In2Te3 (Imm2) by HSE06 → calculated E<sub>g</sub> 0.9 eV; vs experiment: In2Te3 (sphalerite, high-temperature, F-43m): band gap = 1.0 eV (298 K, approximate)
BeAl2O4 (Pnma) by PET-OMATPES (a learned potential that was trained on r2SCAN), at its own relaxed structure and not DFT's → ΔH<sub>f</sub> -3.2 eV atom⁻¹; vs experiment: formation enthalpy = -2301.2 kJ/mol (orthorhombic, 298 K)